Simulation summary

1. rutile TiO2 (P42/mnm), Tc on Ti's site, charge 0, spin 3/2, about D2h symmetry, nucleus: Ti with 6 O at 1.92 to 1.99 Å, 3.57 Å from the atom with the most spin, mean of 4 alike: DD-PBE0 on HSE06 geometries (remark: hardly checked against measurements for such a metal) isotropic ⁴⁷Ti hyperfine coupling a -0.91 MHz, axial ⁴⁷Ti hyperfine coupling b (A∥ = a + 2b) -0.21 MHz